First-principles data

transition-state theory on rev-vdW-DF2//r2SCAN+rVV10 gives the reaction [C4H9O3P]H* + MoCl5 → [C4H9O3P]MoCl4* + HCl at a full inhibitor layer of butylphosphonic acid (bound by BuPO3H2 + OH* → PC4H10O3* + H2O; 3.4 per nm²), less one molecule per cell, on amorphous SiO₂ surface with an OH density of 4.1 nm⁻² (surface cell area 1.45 nm², p = 10 Pa) (remark: not checked against measurements; a chelated product may be lower; no saddle was found; one patch of a glass that a learned potential made; the products lie above the transition state; the slab has a lower form; with estimated vibrations) a log₁₀ of the net reaction rate per surface site (s⁻¹) at 250 °C, side reactions ignored of 2.5, a log₁₀ of the net reaction rate per surface site (s⁻¹) at 400 °C, side reactions ignored of 3.1 and a log₁₀ of the net reaction rate per surface site (s⁻¹) at 550 °C, side reactions ignored of 3.0.